Nb3MoS8 (Cm) | rev-vdW-DF2 | volume 19 Å³ per atom
Al2AsEuGa (11-20) surface (P3m1, #156), 8.5 Å thin film | DFT-PBEsol | surface energy 0.8 J/m²
Mg2H2O3 (P-3m1), sheet, 1 layer | PBE0@PBE | ionization potential 5.5 eV
S2Se2SnZr (P2/m, #10) | rev-vdW-DF2 | volume 25 Å³ per atom
Ru2TaTi (100) surface (Pmma, #51), 4.4 Å thin film | DFT-PBE (remark: doubtful) | density of states within about 0.2 eV of the Fermi level 0.822 states/eV per atom
AuInSeTe (11-20) surface (R3m, #160), 4.5 Å thin film | DFT-PBE | mean distance to the nearest neighbour 2.607 Å | distance between the film's outermost nuclei 3.443 Å | shortest distance between two atoms 2.586 Å
NbSi2Ta (010) surface (Amm2, #38), 6.5 Å thin film | RPBE | density of states within about 0.2 eV of the Fermi level 0.528 states/eV per atom
AlAs4Ga2In3P2 (C222, #21) | HSEsol (remark: doubtful: it includes the strain energy of another functional's geometry) | energy of mixing from In3Ga3P2As4 and In3Al3P2As4 in the P2 structure 2.615 meV/atom
VNbN2 (P3m1), (11-20) surface, 6.2 Å film | DFT-PBEsol | work function 4.2 eV
AlGa2NP2 (100) surface (Imm2, #44), 7.2 Å thin film | DFT-PBEsol | ionization potential 5.1 eV
CuPt-ordered GaInP2 (11-20) surface (R3m, #160), 8.1 Å thin film | MS2 | ionization potential 5.5 eV
B2V3 (100) surface (P4/mbm, #127), 5.7 Å thin film | DFT-r2SCAN | work function 4.1 eV